| compound | space group | case | functional | remark | result |
|---|---|---|---|---|---|
| germanium dioxide | P63/mmc | - | LDA | - | me* 0.33 m₀ |
| Ga2ScYO6 | P-3m1 | +1.5% biaxial strain parallel to (10-10) | PBEsol | - | cell volume per atom 12 Å^3/atom |
| ZrGeTe4 | Cmc21 | uniaxial strain ∥ [001]: -2.4% | PBE+D3(BJ) | - | theoretical minimum direct band gap 0.294 eV |
| scandium tantalate | P-4m2 | at p = 4.5 GPa | LDA | - | cell volume per atom 10 Å^3/atom |
| Ti3SrBa2O9 | Cmmm | - | PBEsol | - | cell volume per atom 12 Å^3/atom |
| V2Ir3Cu3 | P-4m2 | - | BLYP | doubtful: it includes the strain energy of another functional's geometry | E_form -0.1 eV per atom |
| Mo3WN4 | C2/m | +2.4% biaxial strain parallel to (100) | PBEsol | - | D(E) averaged from about 0.2 eV below to about 0.2 eV above EF 0.428 states/eV per atom; E(ε) − E(0) 23.45 meV atom⁻¹; average in-plane normal stress (+ tensile, − compressive) 15.25 GPa |
| CrHf4N5 | I4/m | -3% biaxial strain parallel to (001) | RPBE | - | net magnetization 0.0 μB/atom |